First-principles data

| Crystal | System | Theory | Result |
|---|---|---|---|
| pre-reaction complex of the gas-phase reaction CH$_3$C(O)OH + Si(O)(OSiH$_3$)$_3$ → CH$_2$C(O)OH + Si(OH)(OSiH$_3$)$_3$ | doublet; second reactant: a molecular model of a non-bridging oxygen, which is an Si-O radical; surface modeled: silica | ωB97X-D3(BJ) | C-H distance (bond that the reaction breaks) 1.10 Å; C-H Mayer bond order (bond that the reaction breaks) 0.96; O-H distance (bond that the reaction forms) 4.83 Å; O-H Mayer bond order (bond that the reaction forms) 0.00 |
| reactant complex of the gas-phase abstraction Pt(CH3)2(cod) + H → Pt(cyclo[CH2CH2CHCHCH2CHCHCH])(CH3)2 + H2 | doublet; cod: 1,5-cyclooctadiene | ωB97X-D3(BJ) | C-H distance (bond that the reaction breaks) 1.10 Å; C-H Mayer bond order (bond that the reaction breaks) 0.94; H-H distance (bond that the reaction forms) 2.72 Å; H-H Mayer bond order (bond that the reaction forms) 0.00 |
| gaseous CHClBrI⁻ | doublet, in loosely held pieces, anion of: bromochloroiodomethane | ωB97X-D3(BJ) | C-H distance 1.093 Å; C-Cl distance 1.700 Å; C-Br distance 1.862 Å; C-I distance 3.759 Å |
| reactant complex of the gas-phase abstraction Pt(CH3)3Cp + OH → Pt(CH2)(CH3)2Cp + H2O | doublet state | ωB97X-D3(BJ) | C-H distance (bond that the reaction breaks) 1.10 Å; C-H Mayer bond order (bond that the reaction breaks) 0.95; O-H distance (bond that the reaction forms) 2.77 Å; O-H Mayer bond order (bond that the reaction forms) 0.00 |
| gas-phase oxidative addition Rh(C2H4)Cp + CH4 → RhH(C2H4)(CH3)Cp | - | ωB97X-D3(BJ) | C-H distance (broken bond, in the product) 2.24 Å; C-H Mayer bond order (broken bond, in the product) 0.07; Rh-C distance (new bond in the product) 2.06 Å; Rh-C Mayer bond order (new bond in the product) 0.94; Rh-H distance (new bond in the product) 1.53 Å; Rh-H Mayer bond order (new bond in the product) 0.81 |
| vapor-phase conversion of SiH$_3$N(CH$_3$)$_2$ and CH$_3$ into SiH$_3$N(CH$_2$)(CH$_3$) and CH$_4$ by an abstraction mechanism | - | ωB97X-D3(BJ) | C-H distance (reacting bond in the first reactant) 1.11 Å; C-H Mayer bond order (reacting bond in the first reactant) 0.96; Hirshfeld charge on the C at the reaction site in the first reactant -0.06 e |
| reactant complex of the gas-phase abstraction Ru(EtCp)2 + H → Ru(cyclo[C(CHCH3)CHCHCHCH])(EtCp) + H2 | doublet state | ωB97X-D3(BJ) | C-H distance (bond that the reaction breaks) 1.10 Å; C-H Mayer bond order (bond that the reaction breaks) 0.94; H-H distance (bond that the reaction forms) 2.94 Å; H-H Mayer bond order (bond that the reaction forms) 0.00 |
| transition state of the gas-phase abstraction Rh(acac)(cod) + H → Rh(CH3C(O)CHC(CH2)O)(cod) + H2 | doublet path; acac: acetylacetonate, cod: 1,5-cyclooctadiene | ωB97X-D3(BJ) | C-H distance (breaking bond) 1.32 Å; C-H Mayer bond order (breaking bond) 0.51; H-H distance (forming bond) 0.96 Å; H-H Mayer bond order (forming bond) 0.48 |